DFT results

DD-RSH-CAM run on Ba2LaTaO6 (R-3), La-site Zr, 1-in-4 replacement (remark: doubtful) finished: net spin moment of the cell = 0.500 μB, largest spin moment on one atom = 0.078 μB